Calculated properties

baddeleyite-type HfO2, defect pair of hafnium-site titanium and oxygen-site fluorine (TiHf–FO), charge -1, spin 1, on the O site with 3 Hf at a mean 2.08 Å, about C1 symmetry, nucleus: O with 2 Hf at 1.98 to 2.06 Å and 1 Ti at 2.13 Å, 2.13 Å from the atom with the most spin by DD-PBE0 on HSE06 geometries => Fermi contact hyperfine coupling a_iso of ¹⁷O 1.64 MHz, ¹⁷O dipolar hyperfine coupling T (A∥ = a_iso + 2T) -0.57 MHz, spin-up minus spin-down electron count in the atom's Voronoi cell 0.021 electrons
alpha-Al2O3 (R-3c), Ca on Al's site next to interstitial Cu, charge -1, spin 1/2, about C3 symmetry, nucleus: O with 3 Al at 1.78 to 1.85 Å and 1 Ca at 2.47 Å, 1.78 Å from the atom with the most spin, mean of 3 alike by HSE06 hybrid DFT (remark: this charge is never the stable one) => Fermi contact hyperfine coupling a_iso of ¹⁷O -38.0 MHz, ¹⁷O dipolar hyperfine coupling T (A∥ = a_iso + 2T) -3.38 MHz, eQV_zz/h at the ¹⁷O nucleus 2.97 MHz, EFG asymmetry (Vxx − Vyy)/Vzz 0.76, spin-up minus spin-down electron count in the atom's Voronoi cell 0.022 electrons, Ns↑ − Ns↓ in the atom's PAW sphere 0.004 electrons
beta-Ga2O3 (C2/m), defect pair of an oxygen interstitial and gallium-site indium (O_i–In_Ga), charge -1, spin 1/2, on the Ga site with 6 O at a mean 2.00 Å, about C1 symmetry, nucleus: O with 3 Ga at 1.80 to 1.97 Å, 4.54 Å from the atom with the most spin by r2SCAN on HSE06 geometries (remark: this charge is never the stable one; in a test radical the isotropic part was over 25% off the all-electron value) => Fermi contact hyperfine coupling a_iso of ¹⁷O -10.4 MHz, ¹⁷O dipolar hyperfine coupling T (A∥ = a_iso + 2T) -3.67 MHz
ordered Hf0.5Zr0.5O2 (Pc), defect pair of hafnium-site scandium and zirconium-site lanthanum (ScHf–LaZr), polar orthorhombic phase, Hf and Zr in alternate (001) planes, charge -1, spin 1/2, about C1 symmetry, nucleus: O with 2 Zr at 2.04 to 2.17 Å and 1 Hf at 2.14 Å, 4.64 Å from the atom with the most spin by r2SCAN on HSE06 geometries (remark: this charge is never the stable one; in a test radical the isotropic part was over 25% off the all-electron value) => Fermi contact hyperfine coupling a_iso of ¹⁷O -3.70 MHz, ¹⁷O dipolar hyperfine coupling T (A∥ = a_iso + 2T) -3.87 MHz
m-ZrO2, defect pair of zirconium-site strontium and zirconium-site germanium (SrZr–GeZr), charge -1, spin 1/2, about C1 symmetry, nucleus: O with 3 Zr at 2.05 to 2.18 Å, 2.72 Å from the atom with the most spin by r2SCAN on HSE06 geometries (remark: this charge is never the stable one; in a test radical the isotropic part was over 25% off the all-electron value) => Fermi contact hyperfine coupling a_iso of ¹⁷O -3.56 MHz, ¹⁷O dipolar hyperfine coupling T (A∥ = a_iso + 2T) -3.20 MHz
quartz (SiO2) (P3_221), silicon-site cadmium (CdSi), charge -1, spin 1/2, about C1 symmetry, nucleus: O with 1 Si at 1.66 Å and 1 Cd at 2.40 Å, with the most spin by HSE06 hybrid DFT => Fermi contact hyperfine coupling a_iso of ¹⁷O -42.7 MHz, ¹⁷O dipolar hyperfine coupling T (A∥ = a_iso + 2T) -132 MHz, eQV_zz/h at the ¹⁷O nucleus -15.1 MHz, EFG asymmetry (Vxx − Vyy)/Vzz 0.49, spin-up minus spin-down electron count in the atom's Voronoi cell 0.902 electrons, Ns↑ − Ns↓ in the atom's PAW sphere 0.012 electrons
MgO (Fm-3m), defect pair of magnesium-site scandium and magnesium-site aluminum (ScMg–AlMg), charge +1, spin 1/2, about C2v symmetry, nucleus: O with 6 Mg at 2.08 to 2.13 Å, 3.62 Å from the atom with the most spin, mean of 4 alike by DD-PBE0 on HSE06 geometries => Fermi contact hyperfine coupling a_iso of ¹⁷O -4.28 MHz, ¹⁷O dipolar hyperfine coupling T (A∥ = a_iso + 2T) -0.42 MHz, eQV_zz/h at the ¹⁷O nucleus -0.30 MHz, spin-up minus spin-down electron count in the atom's Voronoi cell 0.003 electrons